Zr3Re2OsSi2B (Amm2), (111) surface
functional: DFT-r2SCAN
surface energy: 2.68 J/m²

NaSr3SiS3(1-10) slab (P-1)
functional: DFT-r2SCAN
surface energy: 0.40 J/m²

ThTcGaH2(011) slab (Cmcm)
functional: DFT-r2SCAN
surface energy: 1.30 J/m²

Mg3Cu2 (P4132), (110) surface
functional: DFT (LDA)
surface energy: 1.10 J/m²

CaLa2S4 (I-42d), (100) surface, another cut
functional: DFT-r2SCAN
remark: may be polar
surface energy: 1.00 J/m²

LaCuOS (lanthanum copper oxysulfide) (P4/nmm), (101) facet
functional: DFT-r2SCAN
surface energy: 0.78 J/m²

AgCuI2(100) slab (I-42d)
functional: DFT-r2SCAN
surface energy: 0.14 J/m²

cubic strontium titanate(210) slab
functional: r2SCAN+rVV10
surface energy: 1.51 J/m²

ThSi (thorium monosilicide) (Fm-3m), (100) facet
functional: r2SCAN+rVV10
surface energy: 1.14 J/m²

Ba17Hf18N36 (P4mm), (100) surface
functional: DFT-r2SCAN
surface energy: 1.12 J/m²

LiBe2BO4(110) slab (I-4)
functional: DFT-r2SCAN
surface energy: 1.43 J/m²

ordered Ga0.25Al0.75Sb(211) slab (I-42m)
functional: DFT-r2SCAN
surface energy: 0.70 J/m²